Simulation summary

Formula; Symmetry; System; Method; Remark; Substitution energy E_sub [eV]
GaZnCu₆; P6̄m2, hexagonal; Li_Ga center, 1 in every 6 substituted; r2SCAN meta-GGA; -; 0.41
CsCl-type AlIr; -; Sc_Ir center, 1 in every 16 substituted; r2SCAN meta-GGA; -; 1.99
ordered In₁.₅Al₀.₅Se₃; Cm, monoclinic; Sn_In center (4-fold site), 1 in every 12 substituted; r2SCAN+rVV10; doubtful: it includes the strain energy of another functional's geometry; 0.68
Al₆PAs₄Sb; Pm, monoclinic; Se_Sb center, 1 in every 4 substituted; HSE06 hybrid DFT; doubtful: it includes the strain energy of another functional's geometry; -0.39
Rb2Ag2SeTe; P-6m2; Cu substituting for Ag (next to 3 Te), 1 in 8; r2SCAN+rVV10; -; 0.08
Pt₅Fe; P6̄2m, hexagonal; Ni_Fe center, 1 in every 6 substituted; PET-OMat-S (machine-learned potential); -; 0.63
Sc₅CSe₄; I4/m, tetragonal; Br_Se center, 1 in every 12 substituted; HSE06 hybrid DFT; -; 1.64
Ru₇Hf₄Ge₆; Im3̄m, cubic; Y_Hf center, 1 in every 8 substituted; PET-OMat-S (machine-learned potential); -; -0.13